| formula | space group | system | theory | remark | result |
|---|---|---|---|---|---|
| Ru2Pt2NiAl5 intermetallic | P4/mmm | neutral Vac_{Ru} center, 40-atom cell | r²SCAN | - | density of states within about 0.4 eV of the Fermi level 0.332 states/eV per atom |
| Mo3Zn2N | P4132 | (001) surface, 6.7 Å film | vdW-DF-C09 | doubtful: it includes the strain energy of another functional's geometry | surface energy 3.14 J/m² |